Computed values

Task: estimate the PET-OMAD-S (machine-learned potential) result for Ta<sub>3</sub>AlC<sub>2</sub> MAX phase (+2% isotropic strain within the (0001) plane).
Answer: energy relative to the unstrained cell 9.600 meV/atom and mean in-plane stress, positive in tension 5.584 GPa

Task: estimate the PBE result for Ta<sub>3</sub>Nb<sub>4</sub>Ru<sub>7</sub> (P4mm) (+2.25% isotropic strain within the (001) plane) (remark: doubtful).
Answer: energy relative to the unstrained cell 12.11 meV/atom

Q: What does MACE-MPA-0 (machine-learned potential) give for ZrTiGe<sub>2</sub>Si<sub>2</sub> (P2) (under biaxial strain of +1% in the (001) plane, other dimensions fixed)?
A: The energy relative to the unstrained cell is 2.645 meV/atom and the mean in-plane stress, positive in tension is 2.532 GPa.

Task: estimate the PBE result for rhombohedral CsGeCl<sub>3</sub> (R3m) (-1.5% isotropic strain within the (0001) plane).
Answer: energy relative to the unstrained cell 0.919 meV/atom and mean in-plane stress, positive in tension -0.246 GPa

Task: estimate the PET-OMat-S (machine-learned potential) result for Au<sub>3</sub>Cu<sub>3</sub>Sn<sub>2</sub> (Amm2) (-1.5% strain applied along the [010] axis).
Answer: energy relative to the unstrained cell 0.567 meV/atom and uniaxial stress, positive in tension -0.667 GPa

Task: estimate the SevenNet-0+D3(BJ) (machine-learned potential) result for RbLuSe<sub>2</sub> (R-3m) (-3% strain applied along the [0001] axis).
Answer: energy relative to the unstrained cell 4.867 meV/atom and uniaxial stress, positive in tension -1.735 GPa

Q: What does PBE+D3(BJ) give for In<sub>3</sub>GaTe<sub>2</sub>Se<sub>2</sub> (P3m1) (+0.8% isotropic strain within the (0001) plane)?
A: The energy relative to the unstrained cell is 0.716 meV/atom and the mean in-plane stress, positive in tension is 0.514 GPa.

Task: estimate the EAM (force field) result for TaWCo6 (P4/mmm) (-2.4% uniaxial strain along [110]).
Answer: energy relative to the unstrained cell 2.852 meV/atom and uniaxial stress, positive in tension -3.492 GPa

Task: estimate the r2SCAN result for ZrSi<sub>2</sub>O<sub>6</sub> (C222) (+1.2% isotropic strain within the (001) plane).
Answer: energy relative to the unstrained cell 1.419 meV/atom and mean in-plane stress, positive in tension 1.228 GPa

Q: What does MACE-MPA-0+D3(BJ) (machine-learned potential) give for montroydite (HgO) (+0.75% [001]/[100] shear strain)?
A: The energy relative to the unstrained cell is 0.025 meV/atom and the shear stress is 0.061 GPa.

Task: estimate the PBEsol result for Si<sub>3</sub>CGe<sub>2</sub> (P3m1) (+0.75% isotropic strain within the (0001) plane).
Answer: energy relative to the unstrained cell 0.938 meV/atom and mean in-plane stress, positive in tension 1.296 GPa

Q: What does MACE-MPA-0 (machine-learned potential) give for TiVFe2 (P4/mmm) (+1.2% uniaxial strain along [001])?
A: The energy relative to the unstrained cell is 1.103 meV/atom and the uniaxial stress, positive in tension is 2.350 GPa.